crystal & symmetry & functional & direct absorption edge (α = 1 μm⁻¹) [eV] & theoretical absorption threshold measured from the band-gap energy [eV] & direct absorption edge (α = 10 μm⁻¹) [eV] & direct absorption coefficient at 589 nm [per μm] & maximum theoretical PV efficiency for a 0.5-micrometer-thick absorber (direct absorption only) [%] \\
\hline
C15H9F5N2O2 & P-1 & r²SCAN+rVV10 shifted to the HSE06 gap & 4.11 & 0.02 & 4.81 & 0.00 & 0.0 \\
Y5O4F7 & C2, No. 5 & r²SCAN shifted to the HSE06 gap & 7.42 & 0.42 & 7.67 & 0.00 & 0.0 \\
Cs2AgCuBr4 & Fddd, No. 70 & r²SCAN+rVV10 shifted to the HSE06 gap & 3.68 & 0.16 & 5.35 & 0.00 & 0.7 \\
Cs2CdH4 & Pnma, No. 62 & r²SCAN shifted to the HSE06 gap & 4.83 & 0.06 & 5.00 & 0.00 & 0.0 \\
Ba2YHO3 & P4/nmm & r²SCAN shifted to the HSE06 gap & 5.19 & 0.61 & 5.39 & 0.00 & 0.0 \\
Rb6ZnCl8 & R-3, No. 148 & r²SCAN+rVV10 shifted to the HSE06 gap & 5.79 & 0.04 & 6.27 & 0.00 & 0.0 \\
Rb2PaI2Cl4 & I4/mmm, No. 139 & r²SCAN+rVV10 shifted to the HSE06 gap & 4.44 & 1.09 & 6.07 & 0.00 & 0.0 \\
K3NaMo2O8 & C2/c, No. 15 & r²SCAN shifted to the HSE06 gap & 6.06 & 0.08 & 6.15 & 0.00 & 0.0 \\